Calculated properties

We ran r2SCAN on NbAsP (C2/m) and found that its E_form is -0.68 eV atom⁻¹. We ran RPA@r²SCAN on HfS (hafnium monosulfide) (I41md) and found that its E_form is -1.68 eV atom⁻¹. When CuNiCa2 (Amm2) is calculated with HSE06, the E_form is -0.08 eV atom⁻¹. We ran LDA on AlRhMo (I4mm) and found that its E_form is -0.50 eV atom⁻¹.